First-principles data

Pb2CoPuO8 [P2/m] by r2SCAN shifted to the HSE06 gap => theoretical onset above band gap 0.32 eV, onset of direct absorption at 10 per μm 3.16 eV, direct absorption at 589 nm 0.00 per μm, efficiency of an ideal solar cell 0.5 μm thick by direct absorption 8.2 %
K3PaSn2S6 [C2/m] by r2SCAN+SOC => valence spin splitting 0.00 meV, valence spin splitting coefficient α 0.00 eV Å, conduction spin splitting 0.00 meV, conduction spin splitting coefficient α 0.00 eV Å
Sr2Ca3Ga5Si5 [P-6m2] by DFT-r2SCAN => field gradient Vzz (Sr) 0.90 ×10²¹ V/m², field gradient's asymmetry (Sr) 0.00, quadrupole coupling size (Sr) 6.61 MHz, highest NQR line (Sr) 1.10 MHz
Cu6ScO8 [Fm-3m] by DFT-r2SCAN => bulk modulus 152 GPa